Calculations on C15H16N5O3 (space group P-1) with HSE06 yield a sizes of the largest moments within atomic spheres (N) of 0.17 μB. Calculations on KNa3TcO5 (space group C2/m) with HSE06 yield a sizes of the largest moments within atomic spheres (Tc) of 0.47 μB. Calculations on Sr2CeCrO6 (space group P2_1/c) with HSE06 yield a sizes of the largest moments within atomic spheres (Cr) of 1.70 μB. With HSE06, we obtain for K3NiF6 (space group I4/m) a sizes of the largest moments within atomic spheres (Ni) of 0.85 μB. Calculations on Sr3CrSn2O9 (space group C2/m) with HSE06 yield a sizes of the largest moments within atomic spheres (Cr) of 1.68 μB. With HSE06, we obtain for MnCmO4 (space group I41/amd) a sizes of the largest moments within atomic spheres (Cm) of 6.45 μB and a sizes of the largest moments within atomic spheres (Mn) of 1.60 μB. With HSE06, we obtain for Li4RuSbO6 (space group C2) a sizes of the largest moments within atomic spheres (Ru) of 0.64 μB. Calculations on BiCoPaO5 (space group C2/c) with HSE06 yield a sizes of the largest moments within atomic spheres (Co) of 2.49 μB. With HSE06, we obtain for VOBr2 (space group Immm) a sizes of the largest moments within atomic spheres (V) of 0.83 μB and a sizes of the largest moments within atomic spheres (O) of 0.11 μB. With HSE06, we obtain for Sc2PdSi2 (space group C2/m) a sizes of the largest moments within atomic spheres (Sc) of 0.18 μB. Calculations on BaNiMo2O8 (space group R-3) with HSE06 yield a sizes of the largest moments within atomic spheres (Ni) of 1.72 μB. Calculations on VOF (space group Pmn2_1) with HSE06 yield a sizes of the largest moments within atomic spheres (V) of 1.52 μB. With HSE06, we obtain for Na2Co(H2P2O7)2·4H2O (space group P21/m) a sizes of the largest moments within atomic spheres (Co) of 2.66 μB. With HSE06, we obtain for TlAgMnBr4 (space group P2_1/m) a sizes of the largest moments within atomic spheres (Mn) of 4.40 μB. With HSE06, we obtain for Cu2ZnO3 (space group Pmmn) a sizes of the largest moments within atomic spheres (Cu) of 0.70 μB and a sizes of the largest moments within atomic spheres (O) of 0.12 μB. Calculations on Ni2Mn3Cr(PO4)6 (space group P1) with HSE06 yield a sizes of the largest moments within atomic spheres (Mn) of 3.28 μB, a sizes of the largest moments within atomic spheres (Cr) of 2.41 μB and a sizes of the largest moments within atomic spheres (Ni) of 1.76 μB.